Formula & Space group & Functional & Result \\
\hline
HfMgF$_{6}$ & Fm-3m, No. 225 & DFT-r2SCAN & orientationally averaged electronic relative permittivity ε$_{r}$,∞ 1.930; isotropically averaged refractive index n(λ → ∞) 1.389; birefringence n$_{∥}$ − n$_{⊥}$ relative to the optic axis 0.000 \\
GaCoMn$_{2}$ & F-43m, No. 216 & DFT-r2SCAN & atomic volume 12.8 Å³ per atom \\